formula  symmetry  system  functional  remark  result
Na4SrCS  P-6m2, No. 187  -  PET-MAD-S 1.6 (machine-learned potential)  -  enthalpy of formation -0.05 eV per atom
CsCl-type iron monosilicide  -  (111)-plane biaxial strain: +1.5%  DFT (PBEsol)  -  E_strain 5.536 meV/atom; mean in-plane stress (negative in compression) 5.824 GPa
HfTiSe2Te2  P3m1, No. 156  -  r²SCAN+D3(BJ)  -  lattice parameter a 3.749 Å; unit cell dimension c 25.79 Å; volumetric mass density 6.766 g/cm3; mean nearest-neighbour distance 2.694 Å
MnP-type molybdenum monoarsenide  Pnma, No. 62  -  PBEsol+DMFT  -  highest long-lived on-site d-electron moment in the paramagnetic (PM) phase 0.148 μ_B; maximum instantaneous local moment of a d shell 1.762 μ_B; quasiparticle mass enhancement 1.143
Hf2TiGeO8  Cmmm  -  vdW-DF  -  electron effective mass 0.89 m₀
RbGdSeS  P2/m, No. 10  -  SevenNet-l3i5+D3(BJ) (machine-learned potential)  without LO-TO splitting  highest optical phonon frequency at Γ 232 cm-1
Rb2CdPbTe4  I-42m, No. 121  -  HSE06 hybrid DFT  -  enthalpy of formation -0.68 eV per atom
SrY2Te4  P2/m, No. 10  -  TASK  -  electron effective mass 0.43 m₀
Pd3Ni3GeSi5  P4mm, No. 99  -  r2SCAN meta-GGA  -  atomic volume 13.1 Å^3/atom
Ba4Ag8SnBiAs6  I-42m, No. 121  -  PET-OMat-S (machine-learned potential)  -  enthalpy of formation -0.47 eV per atom
Sc2V3Rh  R-3m, No. 166  -  AM05  -  enthalpy of formation -0.17 eV per atom
ordered Sn0.5Ge0.5  C2/m, No. 12  (010)-plane biaxial strain: -1.2%  DFT (PBEsol)  -  near-Fermi-level density of states (DOS, window half-width ≈ 0.2 eV) 0.429 states/eV per atom; E_strain 3.124 meV/atom; mean in-plane stress (negative in compression) -1.920 GPa